First-principles data

formula, system, functional, remark, average magnitude of the ¹¹⁵In quadrupole coupling constant C_Q over all In atoms [MHz], magnitude of the ¹¹⁵In quadrupole coupling constant C_Q averaged over the 15 atoms with 5 O nearest neighbors [MHz], magnitude of the ¹¹⁵In quadrupole coupling constant C_Q averaged over the 9 atoms with 6 O nearest neighbors [MHz]
amorphous InGaZnO4 quenched at 270 K/ps, "24 In atoms, defect-free, quenched sample 8", HSE06 on r2SCAN geometries, "such values missed their lab check, which had only other elements; a learned potential made the glass", 211, 224, 191